Calculated properties

An O atom (bonded to 1 Ga and 2 Zn at 1.87 to 1.95 Å) in amorphous Ga-Zn oxide (Ga:Zn = 1:5) (defect-free, quenched sample 7) was studied in DFT (r2SCAN) (remark: such values missed their lab check; a learned potential made the glass), where its nuclear quadrupole coupling constant C_Q of ¹⁷O equals 4.62 MHz and its quadrupole asymmetry parameter η equals 0.68.